| formula | symmetry | system | theory | remark | result |
|---|---|---|---|---|---|
| bare Mo(110) surface | - | band of the Pt-C stretch of CH3 bonded to Pt (mixed with the Pt-C stretch of CH3 bonded to two Mo and Pt; one mode per cell) at the reacting site after the step Pt(MeCp)Me3 → Pt(MeCp)Me2* + Me*, supercell cross-section 1.1 nm² | DFT-PBEsol | such values missed their lab check in r2SCAN+rVV10; other bonds also changed, which the equation doesn't show; the product may have lower forms | wave number (harmonic) 487 cm-1 |
| Ge | - | C_{Ge}–N_{Ge} pair, at the measured lattice, charge -3, C1 symmetry, local vibrational mode: the 2nd highest of 5, an asymmetric Ge-C-Ge stretch | RPBE | - | harmonic frequency calculated in the 64-atom host supercell with one k-point 582 cm-1 |
| SiO₂(101) (α-cristobalite, 4.9 single silanols/nm²) | - | band of the torsion of OH bonded to Si (mixed with the Hf-C stretch of CH3 bonded to Hf; one mode per cell) at the reacting site after the step O-H* + HfCp2Me2 → O-Hf(C5H5)2Me* + CH4, supercell cross-section 1.6 nm² | r2SCAN+rVV10 | such values missed their lab check in r2SCAN+rVV10; the product may have lower forms | wave number (harmonic) 457 cm-1; vibrational wavenumber in the harmonic approximation with hydrogen exchanged for deuterium 345 cm-1 |
| GaN | - | Ca_{Ga}–Beᵢ pair, charge +1, C1 but nearly Cs symmetry, local vibrational mode: the 2nd highest of 9 found about its light atoms | RPBE at r2SCAN's lattice | further local modes may be missing | wave number within the harmonic approximation 825 cm-1 |
| hydroxylated (1̄11) surface of monoclinic HfO₂ with 2.3 terminal OH/nm² and 2.3 bridging OH/nm² | - | band of the O-H stretch of hydrogen-bonded OH bonded to two Hf (one mode per cell) at the reacting site before the step O-H* + Ru(EtCp)(dmpd) → O-Ru(EtCp)* + Hdmpd (dmpd = 2,4-dimethylpentadienyl), supercell cross-section 1.3 nm² | r2SCAN+rVV10 | such values missed their lab check in r2SCAN+rVV10 | wave number (harmonic) 3112 cm-1; vibrational wavenumber in the harmonic approximation with hydrogen exchanged for deuterium 2271 cm-1 |
| MgO | - | Ti_{Mg}–Hᵢ pair, charge +1, C3v symmetry, local vibrational mode: the 2nd highest of 2, 2-fold degenerate | DFT (r2SCAN) | - | wave number within the harmonic approximation 1484 cm-1; harmonic wavenumber with deuterium substituted for the hydrogen atom of the defect 1074 cm-1 |
| amorphous InGaZnO4 with 6.9 OH per nm² | - | band of the O-H stretch of OH bonded to Ga and In (one mode per cell) at the reacting site after the step O-HfCl3* + H2O → O-HfCl2(OH)* + HCl (earlier: HfCl4 binds at O-H and loses Cl as HCl), 1.2 nm² cell | r2SCAN+rVV10 | such values missed their lab check in r2SCAN+rVV10; one small patch, and a learned potential made the glass; other bonds also changed, which the equation doesn't show; the product may have lower forms | wave number (harmonic) 3736 cm-1; anharmonicity-corrected wavenumber (Morse model) 3547 cm-1; vibrational wavenumber in the harmonic approximation with hydrogen exchanged for deuterium 2720 cm-1 |
| AlN | - | Ge_{Al}–Nᵢ pair, charge -2, Cs symmetry, local vibrational mode: the 2nd highest of 2 | RPBE at r2SCAN's lattice | may lie within the host's longitudinal optical band | wave number within the harmonic approximation 929 cm-1 |
| bare Ru(0001) surface | - | band of the Ru-F stretch of F bonded to Mo and Ru (mixed with the antisymmetric Mo-F stretch of F bonded to Mo and Ru; 3 modes per cell) at the reacting site after the step MoF6 → MoF5* + F*, supercell cross-section 1.0 nm² | rev-vdW-DF2 | such values missed their lab check in r2SCAN+rVV10; the product may have lower forms | intensity-weighted centroid of the harmonic frequencies 333 cm-1 |
| bixbyite In2O3 | Ia-3 | N on O's site next to Ti on In's site, charge +2, C1 symmetry, local vibrational mode: the 2nd highest of 2 | DFT (r2SCAN) | its lab check passed, but had no case like this; may lie within the host's longitudinal optical band | wave number within the harmonic approximation 660 cm-1; ν̃_harm (¹⁴N → ¹⁵N at the defect's N) 650 cm-1 |
| zincblende ZnS(110) surface with one H₂S adsorbed per surface Zn atom and 1/3 of the molecules dissociated to SH + H | - | band of the antisymmetric deformation of CH3 bonded to Si (6 modes per cell) at the reacting site after the step S-H* + SiMe3(NMe2) → S-SiMe3* + HNMe2, supercell cross-section 1.2 nm² | DFT-PBEsol | the product may have lower forms | intensity-weighted centroid of the harmonic frequencies 1373 cm-1 |
| hexagonal La2O3 | P-3m1 | N on O's site next to a vacancy of La, charge +2, at a 4-fold site of O, C1 symmetry, local vibrational mode: the 3rd highest of 3 | DFT (r2SCAN) | its lab check passed, but had no case like this | wave number within the harmonic approximation 829 cm-1; ν̃_harm (¹⁴N → ¹⁵N at the defect's N) 824 cm-1 |
| hydroxylated α-Al2O3(0001), with 15.3 bridging OH per nm² | - | band of the Si-O stretch of O bonded to two Al and Si (one mode per cell) at the reacting site after the step O-H* + O-SiMe2(NMe2)* → (O)2SiMe2* + HNMe2 (earlier: SiMe2(NMe2)2 binds at O-H and loses NMe2 as HNMe2), 1.4 nm² cell | r2SCAN+rVV10 | such values missed their lab check in r2SCAN+rVV10; the product may have lower forms | wave number (harmonic) 990 cm-1; vibrational wavenumber in the harmonic approximation with hydrogen exchanged for deuterium 968 cm-1 |
| otherwise H-covered Si(110) | - | band of the Si-H stretch of SiH bonded to Ge and two Si (one mode per cell) beside the reacting site before the step AsH3(g) → AsH2* + H* (at two bonded surface atoms (bare Ge and bare Ge)), 1.3 nm² cell | rev-vdW-DF2 | - | wave number (harmonic) 2048 cm-1 |
| bare W(110) surface | - | band of the umbrella of CH3 bonded to N (mixed with the antisymmetric deformation of CH3 bonded to Si and W; 2 modes per cell) at the reacting site after the step SiMe3(NMe2) → SiMe3* + NMe2*, supercell cross-section 1.1 nm² | r2SCAN+rVV10 | such values missed their lab check in r2SCAN+rVV10; the product may have lower forms | intensity-weighted centroid of the harmonic frequencies 1442 cm-1; vibrational wavenumber in the harmonic approximation with hydrogen exchanged for deuterium 1094 cm-1 |
| β-Si₃N₄(0001) surface terminated with 6.0 NH₂ and 6.0 NH per nm² | - | band of the symmetric N-H stretch of weakly hydrogen-bonded NH2 bonded to Si (one mode per cell) at the reacting site after the step N-H* + N-Hf(NH2)3* → (N)2Hf(NH2)2* + NH3 (earlier: HfCl4 binds at N-H and loses Cl as HCl, then NH3 replaces the grafted group's Cl with NH2, releasing HCl (three times)), supercell cross-section 1.5 nm² | r2SCAN+rVV10 | such values missed their lab check in r2SCAN+rVV10; the product may have lower forms | wave number (harmonic) 3511 cm-1; vibrational wavenumber in the harmonic approximation with hydrogen exchanged for deuterium 2538 cm-1 |